Compound, Symmetry, System, Functional, Median phonon MFP for thermal transport [nm], Median group speed of heat-conducting phonon modes [km s⁻¹], Median lifetime of heat-carrying phonons [ps]
Hf3Si2, No. 127, evaluated at temperature T = 600 K, DFT-r2SCAN, 72, 2.4, 36
AuF2 (gold difluoride), No. 71, evaluated at temperature T = 300 K, r2SCAN+rVV10, 20, 3.3, 6.8
MoPt2-type VPt2, -, evaluated at temperature T = 300 K, DFT-r2SCAN, 18, 1.9, 9.3
Sc2S3 (scandium sesquisulfide), No. 148, evaluated at temperature T = 600 K, DFT-r2SCAN, 20, 3.4, 5.0
Ba3Si2B6O16, No. 2, evaluated at temperature T = 300 K, DFT-r2SCAN, 20, 2.9, 7.6
SnGeO3, No. 148, evaluated at temperature T = 600 K, r2SCAN+rVV10, 86, 3.1, 24
VBr3, P-1, at 300 K, r2SCAN+U+rVV10, 17, 1.7, 8.9
BaAu2GeS4, No. 20, evaluated at temperature T = 600 K, DFT-r2SCAN, 6.3, 1.3, 4.9
half-Heusler ThPtSn, -, evaluated at temperature T = 600 K, DFT-r2SCAN, 8.6, 1.7, 4.9
MgV2O2F8, No. 12, evaluated at temperature T = 300 K, r2SCAN+rVV10, 7.7, 2.4, 2.8
Na2LiGaAs2, Cmce, at 300 K, DFT-r2SCAN, 20, 2.4, 7.6
GeIrTe, No. 14, evaluated at temperature T = 300 K, DFT-r2SCAN, 97, 2.5, 36